DFT results

AlCu<sub>3</sub>Ni<sub>3</sub>Rh (R3m) by PET-OMat-S (machine-learned potential) -> lowest optical-branch frequency at the BZ center (negative for an imaginary mode) 93.41 cm-1
Zn6SSeTe4 (P3m1) by MACE-MPA-0 (machine-learned potential) -> mean atomic volume 27.3 Å3/atom